DFT results

Compound	Symmetry	Case	Theory	Remark	Result	measured
Ga3N2P	P3m1	-2% biaxial strain in the (0001) plane	PBEsol	-	density of states within about 0.4 eV of the Fermi level 0.077 states/eV per atom; energy relative to the unstrained cell 10.35 meV/atom; mean in-plane stress, positive in tension -5.633 GPa	-
trigonal Sn₄Se₅S₃	P3m1, no. 156	-	vdW-DF-C09	doubtful: it includes the strain energy of another functional's geometry	energy relative to the Cm order with 58% unlike pairs 2.459 meV/atom	-
hexagonal ScNbN₂I₂	P6̄m2, no. 187	-	PBE	-	density of states within about 0.2 eV of the Fermi level 0.608 states/eV per atom	-
L12 Pt₃Ag	Pm3̄m, no. 221	-	PBE	-	density of states within about 0.2 eV of the Fermi level 0.943 states/eV per atom; shear modulus (Hill average) 58.16 GPa; Young's modulus (Hill average) 158.8 GPa; elastic constant C11 240.3 GPa; elastic constant C12 173.2 GPa; elastic constant C44 84.04 GPa	-
tetragonal Ti₆InAlC₂ (titanium indium aluminum carbide)	P4/mmm, no. 123	-	PBEsol	-	lattice constant a 4.170 Å; lattice constant c 8.332 Å; density 5.193 g/cm³; mean distance to the nearest neighbour 2.250 Å	-
AlCu	P4/mmm	-2% biaxial strain in the (110) plane	PBE	-	density of states within about 0.2 eV of the Fermi level 0.315 states/eV per atom; mean Fermi velocity 9.222 10⁵ m/s; energy relative to the unstrained cell 8.832 meV/atom; mean in-plane stress, positive in tension -5.415 GPa	-
Ge₂SSe	-	free-standing 2D crystal	LDA	-	ionization potential 4.5 eV	-
TiSSe	-	free-standing 2D crystal	LDA	-	calculated band gap 0.0 eV	-
tetragonal GeSi₅	I4̄m2, no. 119	external pressure of 1 GPa	PBEsol	-	lowest optical phonon at the zone centre (negative if imaginary) 105.7 cm⁻¹	-
rhombohedral LiHF₂	R3̄m, no. 166	-	PBEsol	without LO-TO splitting	highest zone-center phonon 1774 cm-1	-
Cd₂SeTe	-	free-standing 2D crystal	HSE06	doubtful: the step to a band edge, which was taken from another method's bands, may not hold here	calculated band gap 0.4 eV	-
fergusonite YNbO4	C2/c	+2.25% uniaxial strain along [001], other dimensions held	SevenNet-0 (machine-learned potential)	-	energy relative to the unstrained cell 4.632 meV/atom; uniaxial stress, positive in tension 4.982 GPa	-
β-Mo₂N	-	+0.75% strain applied along the [100] axis	rev-vdW-DF2	-	density of states within about 0.2 eV of the Fermi level 0.612 states/eV per atom	-
Y6AlC2Pb	P4/mmm	-3% biaxial strain in the (001) plane	LDA	-	lattice constant a 4.659 Å; lattice constant c 9.715 Å; density 6.235 g/cm³; mean distance to the nearest neighbour 2.543 Å; shortest distance from Y to its first shell of neighbours 2.331 Å; longest distance from Y to its first shell of neighbours 2.443 Å	-
rhombohedral RuNi intermetallic	R3̄m, no. 166	under biaxial strain of -1.6% in the (0001) plane	PBE	-	density of states within about 0.2 eV of the Fermi level 1.356 states/eV per atom; mean Fermi velocity 3.558 10⁵ m/s; energy relative to the unstrained cell 12.19 meV/atom; mean in-plane stress, positive in tension -9.781 GPa	-
cubic Pb₂HfZrO₆ (lead hafnium zirconium oxide)	Fm3̄m, no. 225	-	PBE	-	hole mass (harmonic mean over directions) 0.452 m_e	-
BaBC7	Amm2	-	PBEsol	-	volume 13 Å³/atom	-
half-Heusler ScAuSn	-	-1.5% strain applied along the [001] axis	RPBE	-	lowest optical phonon at the zone centre (negative if imaginary) 141.7 cm⁻¹	-
trigonal GaAlN₂ (gallium aluminum nitride)	P3m1, no. 156	-	HSE06@PBE	-	calculated smallest direct gap 3.651 eV	-
half-Heusler MgCuBi	F4̄3m, no. 216	under biaxial strain of +2.25% in the (110) plane	revPBE	-	density of states within about 0.2 eV of the Fermi level 0.205 states/eV per atom; mean Fermi velocity 7.427 10⁵ m/s	-
monoclinic PdBr₂ (palladium bromide)	C2/c, no. 15	+1.2% [001]/[010] shear strain	GLLB-SC	-	calculated band gap 1.3 eV	-
SiGe	P-6m2	-0.5% biaxial strain in the (10-10) plane	PBE	-	volume 22 Å³/atom	-
hexagonal La2O3	P-3m1	-2% uniaxial strain along [0001]	HSE06@PBE	-	calculated band gap 5.7 eV	unstrained La2O3 (P-3m1): band gap 6.0 eV (indirect, approximate)
tetragonal Ca₂HfZrO₆ (calcium hafnium zirconium oxide)	P4/mmm, no. 123	same cell size and shape as Sr₂HfZrO₆	PBEsol	-	electron effective mass 0.51 m_e	-
orthorhombic Cu₆AlSn intermetallic	Pmm2, no. 25	-	SevenNet-l3i5 (machine-learned potential)	-	bulk modulus 125 GPa	-
orthorhombic NaGaSiO₄	I2₁2₁2₁, no. 24	external pressure of 3 GPa	PBEsol	-	volume 11 Å³/atom	-
hexagonal Ta₃C₂ (tantalum carbide)	P6₃/mmc, no. 194	-	MACE-MPA-0 (machine-learned potential)	without LO-TO splitting	highest zone-center phonon 606 cm-1	-
CuSbTe2	P-4m2	-	PBEsol	-	formation energy 0.1 eV/atom	-
rhombohedral InGaSe₂ (indium gallium selenide)	R3m, no. 160	-	PET-MAD-S 1.6+D3(BJ) (machine-learned potential)	-	formation energy -0.7 eV/atom	-
MoSSe	-	free-standing 2D crystal, +0.75% in-plane uniaxial strain perpendicular to the shortest lattice vector	r2SCAN+rVV10	doubtful	electron affinity 4.5 eV	-
matlockite-type CaFCl	-	-	GW (G0W0 from PBE)	-	calculated band gap 8.7 eV	-
NbSnSe₄ (niobium tin selenide)	-	free-standing 2D crystal, same cell size and shape as NbSnS₄	PBE	-	work function 5.2 eV	-